Simulation summary

- DyMg4 (space group P21/m), no spin: PBE energy of formation -0.05 eV/atom
- MnNi₂Pd (space group P4/mmm): r2SCAN+rVV10 energy of formation -0.21 eV/atom